r2SCAN+rVV10 with HSE06 band edges run on trigonal Si₃N₄(10-10)/rhombohedral SnSb₂Te₄(0001) interface finished: valence offset (film less substrate) = -2.01 eV, conduction offset (film less substrate) = 3.91 eV
r2SCAN+rVV10 with HSE06 band edges run on rhombohedral SnSb₂Te₄(0001)/orthorhombic Ca₂Ge(100) interface finished: valence offset (film less substrate) = -0.236 eV, conduction offset (film less substrate) = -0.713 eV
r2SCAN+rVV10 run on CuPt-ordered Ga₂AsP(11-26) (R3m) finished: surface energy = 1.11 J/m²
r2SCAN+rVV10 with HSE06 band edges run on hexagonal WS₂(0001)/orthorhombic Cu₂MgSiSe₄(010) interface finished: valence offset (film less substrate) = 0.322 eV, conduction offset (film less substrate) = -0.291 eV